Simulation summary

Crystal & Space group & Case & Theory & Remark & Result \\
\hline
Al2 Sb4 Sn1 Zn1 & I$\bar{4}$2m & - & HSE06 hybrid DFT & doubtful & electron effective mass 0.29 m_e \\
Si5C3Ge2 & I-4m2 & -0.8% biaxial strain in the (001) plane & GFN1-xTB (tight binding) & - & volume per atom 15 Å^3/atom \\
In3 Ru6 Ta1 Zr2 & Cmmm & - & PET-OMAD-S (machine-learned potential) & - & volume per atom 16 Å^3/atom \\
S9 W2 Y2 & P$\bar{1}$ & - & DFT (PBEsol) & - & lowest ω$_{opt}$(Γ) (< 0 if imaginary) 41.06 cm⁻¹ \\